[r²SCAN+SOC] KAu₃S₂ (P3̄m1): valence spin splitting = 0.00 meV, valence spin splitting coefficient α = 0.00 eV Å, conduction spin splitting = 0.00 meV, conduction spin splitting coefficient α = 0.00 eV Å
[r²SCAN] LuBi(BO₃)₂ (R3̄): energy above hull = 11 meV/atom, cohesive energy = 6.25 eV/atom, density = 6.88 g/cm³, formation energy with spin-orbit coupling = -2.592 eV/atom
[HSE] BaLaAgS3 (Pnma): theoretical band gap = 2.67 eV
[r²SCAN] IrZn₃ (I4/mmm): wavelength (dip in reflectance) = 430 nm, reflectance (dip in reflectance) = 40 %